Computed values

Na₃LaS₃ [R-3] / r2SCAN+rVV10 / effective mass of electrons: 1.40 m_0
La₈PdZn₂ [C2/m] / r2SCAN meta-GGA / Zn quadrupolar coupling magnitude: 8.01 MHz / highest nuclear quadrupole resonance frequency of zinc: 2.35 MHz